At the r²SCAN+rVV10 level, C15H22N2 (space group P21) shows a hole effective mass along b of 10 m_e and an effective mass of holes in the c direction of 11 m_e.
According to r2SCAN meta-GGA, Ba3B6O13H2 (space group Pc) has a hole effective mass along [100] of 0.87 m_e and an effective mass of holes in the c direction of 22 m_e.
According to r2SCAN meta-GGA, Sb6O13 (space group Imm2) has a hole effective mass along [100] of 1.4 m_e, a hole effective mass along b of 1.8 m_e and an effective mass of holes in the c direction of 10 m_e.
According to r²SCAN+rVV10, RhTlK2Br6 (space group R-3) has a basal-plane hole effective mass of 5.4 m_e and an effective mass of holes in the c direction of 4.5 m_e.
At the r²SCAN+rVV10 level, AlInF6 (space group C2/m) shows a hole effective mass along b of 3.0 m_e, an effective hole mass along a direction tilted 14° from the normal to the a–b plane of 5.5 m_e and an effective mass of holes at 14° to the a-axis of 12 m_e.
According to r²SCAN+rVV10, KTlB2Br8 (space group R-3) has a basal-plane hole effective mass of 7.2 m_e and an effective mass of holes in the c direction of 3.6 m_e.
At the r²SCAN+rVV10 level, Y2TeS2 (space group Immm) shows a hole effective mass along [100] of 0.37 m_e, an effective mass of holes in the c direction of 1.5 m_e and a hole effective mass along b of 2.2 m_e.
According to r2SCAN meta-GGA, MgCuAg2Cl6 (space group P1) has a hole effective mass along a direction 13° from [1−1−1] of 6.8 m_e, an effective hole mass along a direction tilted 26° from the normal to the a–b plane of 9.4 m_e and a hole effective mass along a direction 26° from [110] of 17 m_e.
According to r2SCAN meta-GGA, Mg2AlVO6 (space group R3) has a basal-plane hole effective mass of 1.8 m_e and an effective mass of holes in the c direction of 6.5 m_e.
At the r²SCAN+U level, CoLiPO4 (space group C2/c) shows an effective hole mass along a direction tilted 4° from the c axis of 2.8 m_e, a hole effective mass along b of 3.3 m_e and a hole mass 4° off the bc-plane normal of 20 m_e.
At the r²SCAN+rVV10 level, C2H8N4O4Se (space group P-1) shows a m_h* (7° from b) of 1.5 m_e, an effective hole mass along a direction tilted 15° from the normal to the a–b plane of 8.6 m_e and a hole mass 15° off the bc-plane normal of 34 m_e.
According to r²SCAN+rVV10, C20H20CoN6O10 (space group P-1) has an effective mass of holes at 5° to the a-axis of 50 m_e.
According to r2SCAN meta-GGA, Mo3U3Cs4O20 (space group P1) has a m_h* (4° from b) of 5.6 m_e and an effective mass of holes at 6° to the a-axis of 11 m_e.
At the r²SCAN+U level, WAl2NaO6 (space group C2/c) shows a m_h* along [10−1] of 11 m_e and a hole effective mass along b of 26 m_e.
According to r²SCAN+U, PuNiF6 (space group R-3) has an effective mass of holes in the c direction of 42 m_e.
According to r2SCAN meta-GGA, ZrZn2F8 (space group C2/m) has an effective hole mass along a direction tilted 4° from the normal to the a–b plane of 1.7 m_e and an effective mass of holes at 4° to the a-axis of 5.1 m_e.
According to r2SCAN meta-GGA, Ti5Sr4Si4O22 (space group C2/m) has a hole effective mass along b of 2.5 m_e and an effective mass of holes at 4° to the a-axis of 27 m_e.
At the r²SCAN+rVV10 level, YFrTe2 (space group R-3m) shows a basal-plane hole effective mass of 0.40 m_e and an effective mass of holes in the c direction of 3.6 m_e.
At the r2SCAN meta-GGA level, RbGe3TaO9 (space group P-6c2) shows a basal-plane hole effective mass of 14 m_e and an effective mass of holes in the c direction of 1.4 m_e.
According to r²SCAN+rVV10, VRb2PoSe2 (space group C2/m) has a hole effective mass along b of 2.8 m_e and an effective mass of holes in the c direction of 8.1 m_e.
At the r2SCAN meta-GGA level, Ag2S (space group Cmcm) shows a hole effective mass along b of 0.29 m_e, a hole effective mass along [100] of 1.0 m_e and an effective mass of holes in the c direction of 2.8 m_e. In the lab, Ag2S (α, acanthite, P21/c) shows a hole mass of 1.096 m_e (polycrystal). In the lab, Ag2S (β) shows a hole mass of 0.23 m_e.
At the r²SCAN+U level, OsFeBaO6 (space group P312) shows a basal-plane hole effective mass of 4.1 m_e.
According to r2SCAN meta-GGA, Cd4Te4O14 (space group P-1) has an effective mass of holes at 3° to the a-axis of 3.0 m_e, a hole effective mass m_h* at 25° from the b* axis of 7.7 m_e and a hole effective mass along a direction 21° from [1−1−1] of 13 m_e.
According to r²SCAN+rVV10, Rb5GeP3 (space group Pnma) has a hole effective mass along b of 2.2 m_e, an effective mass of holes in the c direction of 2.8 m_e and a hole effective mass along [100] of 8.9 m_e.
According to r2SCAN meta-GGA, ZnCaSrN2 (space group I4mm) has a basal-plane hole effective mass of 0.74 m_e and an effective mass of holes in the c direction of 17 m_e.
According to r²SCAN+rVV10, Fr2UO2S2 (space group C2/m) has an effective mass of holes at 5° to the a-axis of 1.8 m_e, a hole effective mass along b of 3.2 m_e and an effective hole mass along a direction tilted 5° from the normal to the a–b plane of 9.2 m_e.
At the r²SCAN+rVV10 level, ZnMgCs2As2 (space group Ibam) shows an effective mass of holes in the c direction of 0.43 m_e, a hole effective mass along [100] of 0.48 m_e and a hole effective mass along b of 9.5 m_e.
According to r2SCAN meta-GGA, CsInH2P2O8 (space group P21/c) has a hole effective mass along [100] of 3.7 m_e and a hole effective mass along b of 4.8 m_e.
At the r²SCAN+U level, AgCo(SO4)2 (space group P-1) shows an effective mass of holes at 13° to the a-axis of 3.7 m_e, a hole effective mass along a direction 22° from [110] of 10 m_e and an effective hole mass along a direction tilted 16° from the normal to the a–b plane of 27 m_e.
According to r²SCAN+rVV10, CaBaTe2 (space group I41/amd) has a basal-plane hole effective mass of 0.49 m_e and an effective mass of holes in the c direction of 1.0 m_e.
At the r²SCAN+U level, VGaO3 (space group P63/mmc) shows a basal-plane hole effective mass of 3.0 m_e and an effective mass of holes in the c direction of 19 m_e.
At the r²SCAN+U level, Sr2CoTeO6 (space group P21/c) shows a hole mass 8° off the bc-plane normal of 2.6 m_e, a hole effective mass along b of 2.9 m_e and an effective hole mass along a direction tilted 8° from the c axis of 3.3 m_e.